Calculated properties

formula & case & theory & remark & zero-point correction to the reaction energy (from the separated reactants to the separated products) [eV] \\
\hline
Ge(100)-(2×1), with one H on each dimer atom & etch step (*Ge)2(*GeH)Ge• + SF4(g) → (*Ge)2(*GeH)GeF + SF3(g) (the dangling bond taking F from SF4), 1.28 nm² cell & r2SCAN+rVV10 & a structure isn't fully relaxed & -0.06 \\